DFT results

Formula  Space group  Method  Result
rhombohedral CuInF6  R-3  r2SCAN  mean net atomic charge of Cu from Bader analysis 1.81 e; mean net atomic charge of In from Bader analysis 2.25 e; mean net atomic charge of F from Bader analysis -0.68 e
Cd3(PO4)2  P21/c  r2SCAN  mean net atomic charge of Cd from Bader analysis 1.42 e; mean net atomic charge of P from Bader analysis 3.86 e; mean net atomic charge of O from Bader analysis -1.50 e
cubic NaTl2IrCl6  Fm-3m  r²SCAN+rVV10  mean net atomic charge of Na from Bader analysis 0.88 e; mean net atomic charge of Tl from Bader analysis 0.79 e; mean net atomic charge of Ir from Bader analysis 1.09 e; mean net atomic charge of Cl from Bader analysis -0.59 e
monoclinic LaV(PO4)2  C2  r²SCAN+U  mean net atomic charge of La from Bader analysis 2.33 e; mean net atomic charge of V from Bader analysis 2.06 e; mean net atomic charge of P from Bader analysis 3.88 e; mean net atomic charge of O from Bader analysis -1.52 e
4H-SrMnO3  P63/mmc  r²SCAN+U  mean net atomic charge of Sr from Bader analysis 1.65 e; mean net atomic charge of Mn from Bader analysis 1.97 e; mean net atomic charge of O from Bader analysis -1.21 e
trigonal LiCoSe2  P-3m1  r2SCAN  mean net atomic charge of Li from Bader analysis 0.89 e; mean net atomic charge of Co from Bader analysis 0.62 e; mean net atomic charge of Se from Bader analysis -0.76 e
trigonal CsSrYBr6  P-31c  r²SCAN+rVV10  mean net atomic charge of Cs from Bader analysis 0.87 e; mean net atomic charge of Sr from Bader analysis 1.59 e; mean net atomic charge of Y from Bader analysis 2.10 e; mean net atomic charge of Br from Bader analysis -0.76 e
tetragonal BiMnSbO6  P42nm  r²SCAN+U  mean net atomic charge of Bi from Bader analysis 2.46 e; mean net atomic charge of Mn from Bader analysis 1.76 e; mean net atomic charge of Sb from Bader analysis 3.03 e; mean net atomic charge of O from Bader analysis -1.21 e
orthorhombic La3InSn4  Fmm2  r2SCAN  mean net atomic charge of La from Bader analysis 1.37 e; mean net atomic charge of In from Bader analysis -0.48 e; mean net atomic charge of Sn from Bader analysis -0.91 e
monoclinic K2Na2F5  C2/m  r2SCAN  mean net atomic charge of K from Bader analysis 0.88 e; mean net atomic charge of Na from Bader analysis 0.90 e; mean net atomic charge of F from Bader analysis -0.71 e
tetragonal Mo4Rh5Zn  P4/mmm  r2SCAN  mean net atomic charge of Mo from Bader analysis 0.72 e; mean net atomic charge of Rh from Bader analysis -0.64 e; mean net atomic charge of Zn from Bader analysis 0.36 e
tetragonal Bi14MoO24  I4/m  r2SCAN  mean net atomic charge of Bi from Bader analysis 1.93 e; mean net atomic charge of Mo from Bader analysis 2.47 e; mean net atomic charge of O from Bader analysis -1.23 e